{"compound": "ordered Hf₀.₅Zr₀.₅Ag₄", "space_group": "C2/m", "system": "+3.6% [100] uniaxial strain", "method": "r²SCAN+SOC", "density of electronic states g(E) within roughly 0.2 eV on either side of the Fermi level [states/eV per atom]": 0.405}
{"compound": "Fe5Ir4", "space_group": "I4/mmm", "method": "DFT-HSE06", "remark": "not the ground state", "density of electronic states g(E) within roughly 0.2 eV on either side of the Fermi level [states/eV per atom]": 0.414, "spin polarization near EF [%]": 10.24, "largest on-site spin moment [μB]": 3.252}